{"formula": "BaOs4Sb12", "sg": "Im-3", "case": "neutral Sb vacancy, 34-atom cell", "xc": "r2SCAN+SOC", "DOS within ~0.4 eV of EF [states/eV per atom]": 0.461}
{"formula": "Tl₄CdHgSe₄", "sg": "P2/m, No. 10", "xc": "PBEsol+D3", "remark": "doubtful", "electron band mass [m0]": 0.33}
{"formula": "NaLiTe (001)", "sg": "Pnma, No. 62", "case": "d_slab = 8.3 Å", "xc": "TPSS", "VBM depth below vacuum [eV]": 3.99}
{"formula": "HgZnTe2", "sg": "Pna21", "case": "(100) surface, 7.7 Å film", "xc": "EV93", "VBM depth below vacuum [eV]": 4.77}